According to DFT (r2SCAN), a (11̄1)-oriented surface of CuMn₂Ti₃(PO₄)₆ [P1] (remark: may be polar) has a surface energy of 0.70 J/m2.
According to DFT (r2SCAN), a (011)-oriented surface of HfVMo [Imma] has a surface energy of 2.77 J/m2.
At the DFT (r2SCAN) level, a (110)-oriented surface of NaGe₂N₃ [Cmc2₁] shows a surface energy of 1.25 J/m2.
According to r²SCAN+rVV10, the (331) surface of Cs2RbYBr6 [Fm-3m] (remark: perhaps lowered by a distortion) has a surface energy of 0.22 J/m2.